DFT results

At the r²SCAN+U level, AgNi(SO4)2 [C2/m] shows an electrons per atom (filled shells, O 2p) of 4.9 and a band centre from the valence band top (filled shells, O 2p) of -3.68 eV.
According to r2SCAN, Y2Ni3Cu4 [Fmmm] has an electrons per atom (filled shells, Y 4d) of 2.4, a band centre from the Fermi level (filled shells, Y 4d) of -2.70 eV, an electrons per atom (filled shells, Ni 3d) of 8.9, a band centre from the Fermi level (filled shells, Ni 3d) of -1.85 eV, an electrons per atom (filled shells, Cu 3d) of 9.7 and a band centre from the Fermi level (filled shells, Cu 3d) of -3.20 eV.